WP2 [Cmc21], +2.25% shear strain between [010] and [100] | r2SCAN meta-GGA | average nearest-neighbor distance ⟨d_NN⟩ 2.261 Å | shortest W nearest-neighbour distance 2.468 Å | maximum first-shell W–neighbour separation r_max 2.509 Å
HfSeH2 [R3m], at the lattice parameters of HfSH2 | DFT (PBEsol) | average nearest-neighbor distance ⟨d_NN⟩ 2.122 Å | mean bond length between the Se site and its 14 nearest neighbours 2.737 Å
CoFeTa4 [I422], +4.5% shear deformation between [110] and [001] | r2SCAN meta-GGA | average nearest-neighbor distance ⟨d_NN⟩ 2.551 Å | shortest Ta nearest-neighbour distance 2.544 Å | maximum first-shell Ta–neighbour separation r_max 3.269 Å
Cd3Mg2Te5 [R3m], under biaxial strain of -3% in the (10-10) plane, other dimensions fixed | HSE06 hybrid DFT | average nearest-neighbor distance ⟨d_NN⟩ 2.757 Å | shortest Te nearest-neighbour distance 2.736 Å | maximum first-shell Te–neighbour separation r_max 2.791 Å
Pt3Hf [Pm-3m], at the lattice parameters of VPt3 | r2SCAN meta-GGA | average nearest-neighbor distance ⟨d_NN⟩ 2.757 Å | mean bond length between the Hf site and its 12 nearest neighbours 2.757 Å
CuNi2Fe [P4/mmm], at the lattice parameters of FePd2Cu | r2SCAN meta-GGA | average nearest-neighbor distance ⟨d_NN⟩ 2.601 Å | mean bond length between the Ni site and its 12 nearest neighbours 2.680 Å
Ti3CuRh2 [Cmmm], at the lattice parameters of Rh2CuAl3 | r2SCAN meta-GGA | average nearest-neighbor distance ⟨d_NN⟩ 2.554 Å | mean bond length between the Ti site and its 8 nearest neighbours 2.578 Å
SnSiGe2 [Pmm2], uniaxial strain ∥ [100]: -2.4%, transverse dimensions constant | r2SCAN meta-GGA | average nearest-neighbor distance ⟨d_NN⟩ 2.469 Å | shortest Si nearest-neighbour distance 2.418 Å | maximum first-shell Si–neighbour separation r_max 2.565 Å
Bi6Ga5In [P3m1], at the lattice parameters of InGa5Sb6 | r2SCAN meta-GGA | average nearest-neighbor distance ⟨d_NN⟩ 2.671 Å | mean bond length between the Bi site and its 4 nearest neighbours 2.688 Å
Sn3S4Se2 [C2/m], -4.5% uniaxial strain along [010], other dimensions held | r2SCAN+D3(BJ) | average nearest-neighbor distance ⟨d_NN⟩ 2.573 Å | shortest Se nearest-neighbour distance 2.641 Å | maximum first-shell Se–neighbour separation r_max 2.702 Å
Cd2Mg3O5 [R-3m], at the lattice parameters of Mg3Zn2O5 | r2SCAN meta-GGA | average nearest-neighbor distance ⟨d_NN⟩ 2.073 Å | mean bond length between the Cd site and its 6 nearest neighbours 2.245 Å
HgZn2CdSeTe3 [Cm], under biaxial strain of +2% in the (001) plane, other dimensions fixed | HSE06 hybrid DFT | average nearest-neighbor distance ⟨d_NN⟩ 2.662 Å | shortest Te nearest-neighbour distance 2.702 Å | maximum first-shell Te–neighbour separation r_max 2.855 Å
B19 TiPt [Pmma], +4.5% uniaxial strain along [001], other dimensions held | r2SCAN meta-GGA | average nearest-neighbor distance ⟨d_NN⟩ 2.743 Å | shortest Ti nearest-neighbour distance 2.743 Å | maximum first-shell Ti–neighbour separation r_max 3.080 Å
InLiAg2Br2Cl4 [P1], at the lattice parameters of Na2LiInBr2Cl4 | r2SCAN meta-GGA | average nearest-neighbor distance ⟨d_NN⟩ 2.611 Å | mean bond length between the Ag site and its 6 nearest neighbours 2.833 Å
V5Ga [Cmmm], on the lattice of V5Si | r2SCAN meta-GGA | average nearest-neighbor distance ⟨d_NN⟩ 2.539 Å | mean bond length between the Ga site and its 14 nearest neighbours 2.746 Å
4H-carborundum [P63mc], uniaxial strain ∥ [11-20]: +2.4%, transverse dimensions constant | r2SCAN meta-GGA | average nearest-neighbor distance ⟨d_NN⟩ 1.892 Å | shortest Si nearest-neighbour distance 1.891 Å | maximum first-shell Si–neighbour separation r_max 1.909 Å
PdIrGe4 [P4/mmm], at the lattice parameters of IrNiGe4 | r2SCAN meta-GGA | average nearest-neighbor distance ⟨d_NN⟩ 2.504 Å | mean bond length between the Pd site and its 8 nearest neighbours 2.514 Å
AlIrHfBa [F-43m] | HSE06 hybrid DFT | average nearest-neighbor distance ⟨d_NN⟩ 2.970 Å | unit-cell edge length a 6.859 Å | mean bond length between the Ba site and its 8 nearest neighbours 2.970 Å
ZnPd2V [P4/mmm], at the lattice parameters of VPd2Au | DFT (PBEsol) | average nearest-neighbor distance ⟨d_NN⟩ 2.729 Å | mean bond length between the Zn site and its 12 nearest neighbours 2.768 Å
Cd2BaS3 [Immm], at the lattice parameters of BaSr2S3 | r2SCAN meta-GGA | average nearest-neighbor distance ⟨d_NN⟩ 2.856 Å | mean bond length between the Cd site and its 6 nearest neighbours 3.015 Å
Ni6Zr2HfSc3 [C2/m], under biaxial strain of +2% in the (001) plane, other dimensions fixed | r2SCAN meta-GGA | average nearest-neighbor distance ⟨d_NN⟩ 2.680 Å | shortest Hf nearest-neighbour distance 2.691 Å | maximum first-shell Hf–neighbour separation r_max 2.808 Å
NiCrF6 [R-3], on the lattice of NiMoF6 | HSE06 hybrid DFT | average nearest-neighbor distance ⟨d_NN⟩ 1.852 Å | mean bond length between the Cr site and its 6 nearest neighbours 1.826 Å
Zn3HfAg2 [P4/mmm], at the lattice parameters of Mg2HfZn3 | r2SCAN meta-GGA | average nearest-neighbor distance ⟨d_NN⟩ 2.801 Å | mean bond length between the Ag site and its 14 nearest neighbours 2.981 Å
Y2Rh [R-3m], on the lattice of La2Rh | DFT (PBEsol) | average nearest-neighbor distance ⟨d_NN⟩ 2.789 Å | mean bond length between the Y site and its 3 nearest neighbours 2.789 Å